Computed values

compound  space group  method  remark  average DOS within approximately ±0.2 eV of the Fermi level [states/eV per atom]
Pd3Mg  I4/mmm  SCAN  doubtful: the average over energy may be far from the value at the Fermi level itself, and can even change the other way  0.665